First-principles data

crystal & space group & case & theory & remark & result \\
\hline
α-Al$_{2}$O$_{3}$ & - & aluminum-site lanthanum paired with aluminum-site zinc, charge 0, spin 1/2, about C1 symmetry, nucleus: Al with 6 O at 1.85 to 1.98 Å, 1.85 Å from the atom with the most spin & PBEsol on HSE06 geometries & the sign means little, as η is near 1 & ²⁷Al nuclear quadrupole coupling constant (NQCC) 2.69 MHz \\
AlN & - & aluminum-site manganese, charge +1, spin 3/2, about Cs symmetry, nucleus: Al with 4 N at 1.87 to 1.89 Å, 3.16 Å from the atom with the most spin, mean of 2 alike & DD-PBE0 on HSE06 geometries & - & ²⁷Al nuclear quadrupole coupling constant (NQCC) -2.48 MHz; N↑ − N↓ in the atom's Voronoi cell 0.013 electrons \\
α-quartz GeO2 & P3121 & Al on Ge's site next to F on O's site, charge +1, spin 1/2, about C1 symmetry, nucleus: Al with 3 O at 1.68 to 1.82 Å and 1 F at 1.77 Å, part of the defect, 1.82 Å from the atom with the most spin & r²SCAN on HSE06 geometries & HSE06, which gave the structure, may spread the hole too far & ²⁷Al nuclear quadrupole coupling constant (NQCC) -17.1 MHz; N↑ − N↓ in the atom's Voronoi cell -0.015 electrons \\
HfO2 & Pca21 & Al on Hf's site next to Y on Hf's site, charge -1, spin 1/2, about C1 symmetry, nucleus: Al with 6 O at 1.90 to 2.04 Å, part of the defect, 1.9 Å from the atom with the most spin & HSE06 & this charge is never the stable one; the electron may be partly the host's own & ²⁷Al nuclear quadrupole coupling constant (NQCC) -4.63 MHz; EFG asymmetry (V$_{xx}$ − V$_{yy}$)/V$_{zz}$ 0.59; N↑ − N↓ in the atom's Voronoi cell -0.010 electrons; s-projected spin magnetization within the atom's PAW sphere -0.003 electrons; p-orbital spin population in the atom's PAW sphere -0.005 electrons; d-projected spin magnetization within the atom's PAW sphere -0.001 electrons \\
HfZrO$_{4}$ & Pc & zirconium-site aluminum paired with hafnium-site lanthanum, polar orthorhombic phase, Hf and Zr in alternate (001) planes, charge -1, spin 1/2, about C1 symmetry, nucleus: Al with 5 O at 1.84 to 1.99 Å, part of the defect, 1.88 Å from the atom with the most spin & HSE06 & this charge is never the stable one & ²⁷Al nuclear quadrupole coupling constant (NQCC) 3.78 MHz; EFG asymmetry (V$_{xx}$ − V$_{yy}$)/V$_{zz}$ 0.66; N↑ − N↓ in the atom's Voronoi cell -0.005 electrons; s-projected spin magnetization within the atom's PAW sphere -0.001 electrons; p-orbital spin population in the atom's PAW sphere -0.002 electrons; d-projected spin magnetization within the atom's PAW sphere -0.001 electrons \\